Q: What does r²SCAN give for BiCdCs [#129]?
A: The lowest optical phonon frequency at Γ (imaginary shown as negative) is 15.83 cm⁻¹.

Q: What does MACE-MPA-0 (machine-learned potential) give for PdAu7 [Fm-3m]?
A: The lowest optical phonon frequency at Γ (imaginary shown as negative) is 54.94 cm⁻¹.

Q: What does HSE06 give for Ga2In4P3As3 [#156] (pressure: 3 GPa)?
A: The lowest optical phonon frequency at Γ (imaginary shown as negative) is 32.36 cm⁻¹.

Q: What does PET-MAD-S 1.6 (machine-learned potential) give for TlSe-type InGaTe2 [I4/mcm] (+2% biaxial strain in the (110) plane)?
A: The lowest optical phonon frequency at Γ (imaginary shown as negative) is -31.34 cm⁻¹.

Q: What does GGA-PBEsol give for zinc silicon arsenide [#160] (under biaxial strain of +1% in the (11-20) plane)?
A: The lowest optical phonon frequency at Γ (imaginary shown as negative) is 62.16 cm⁻¹.

Q: What does SevenNet-0+D3(BJ) (machine-learned potential) give for YbCs2Cl4 [#139] (under biaxial strain of +0.75% in the (001) plane)?
A: The lowest optical phonon frequency at Γ (imaginary shown as negative) is 28.82 cm⁻¹.

Q: What does MACE-MPA-0 (machine-learned potential) give for LiAgRh4 [#47]?
A: The lowest optical phonon frequency at Γ (imaginary shown as negative) is 63.45 cm⁻¹.

Task: estimate the PET-OMat-S (machine-learned potential) result for Al3CuCo2 [#65].
Answer: lowest optical phonon frequency at Γ (imaginary shown as negative) 83.90 cm⁻¹

Q: What does GGA-PBEsol give for ordered AlP0.2Sb0.8 [#160] (pressure: 4.5 GPa)?
A: The lowest optical phonon frequency at Γ (imaginary shown as negative) is 33.01 cm⁻¹, the average κL at 300 K is 14.58 W/mK, the 300 K lattice thermal conductivity (LTC) transverse to the c axis is 16.69 W/mK and the mean κ_lat of the monoisotopic crystal at T = 300 K is 14.73 W/mK.

Task: estimate the r²SCAN result for chalcopyrite copper gallium diselenide (under biaxial strain of +2.25% in the (110) plane).
Answer: lowest optical phonon frequency at Γ (imaginary shown as negative) 65.88 cm⁻¹

Q: What does GGA-PBEsol give for ZrAg3NaSe4 [#215]?
A: The lowest optical phonon frequency at Γ (imaginary shown as negative) is 39.12 cm⁻¹, the orientationally averaged electronic relative permittivity εr,∞ is 5.995, the polarization-averaged long-wavelength refractive index is 2.449 and the birefringence n∥ − n⊥ relative to the optic axis is 0.000.

Q: What does GGA-PBEsol give for HfMoInN [P-3m1]?
A: The lowest optical phonon frequency at Γ (imaginary shown as negative) is 58.79 cm⁻¹.